When Zn-doped GaSb (10^19.95 cm⁻³) grown at 700 °C with an anion share of 1 is calculated with HSE (33% exact exchange) with PBEsol spin-orbit shift, the acceptor level is 0.0106 eV.
We ran VASP (PBEsol with hybrid band edges) on phosphorus-doped CuGaSe2 with a dopant concentration of 10^19 cm⁻³, grown at 850 °C and a hydrogen partial pressure of 10^0 bar with anion and copper shares of 1 and 1 respectively and found that its acceptor level is 0.0408 eV, its log10 of the compensating charge per cm³ is 20.38 and its supersaturation is -0.197 eV.